DFT results

* Nb, (001) slab, ~14 Å thick: DFT (PBEsol) density of states within about 0.2 eV of the Fermi energy 1.090 states/eV per atom